Q: What does RS-DDH give for the V$_{Ga}^{0}$ defect in Ga$_{2}$TaSbO$_{8}$ [Cmmm, No. 65] (cell size N$_{atoms}$ = 24) (remark: doubtful)?
A: The theoretical widest gap near the Fermi level is 2.416 eV.

Task: estimate the HSEsol result for a (001) film of LaRuSn (about 10 Å thick (on the ordered crystal's own axes), with Ce for the outermost La).
Answer: theoretical band gap 0.00 eV

Q: What does PET-MAD-S 1.6 (machine-learned potential) give for V2W7 [P-3m1]?
A: The formation energy is -0.09 eV/atom.

Q: What does r²SCAN give for TaMn$_{3}$Cr$_{2}$ [Cmmm, No. 65] (remark: doubtful)?
A: The formation energy is 0.03 eV/atom.